formula; symmetry; functional; result
monoclinic Bi1 F1 Mo1 O4; No. 14; r²SCAN + spin-orbit coupling; "valence spin splitting 0.00 meV; valence spin splitting coefficient α 0.00 eV Å; conduction spin splitting 0.00 meV; conduction spin splitting coefficient α 0.00 eV Å"
orthorhombic La1 Pd1 Si1 Zn2; No. 44; DFT (r2SCAN); "electrons per atom (filled shells, Zn 3d) 9.9; band centre from the Fermi level (filled shells, Zn 3d) -7.39 eV; electrons per atom (filled shells, Si 3p) 3.4; band centre from the Fermi level (filled shells, Si 3p) -2.79 eV"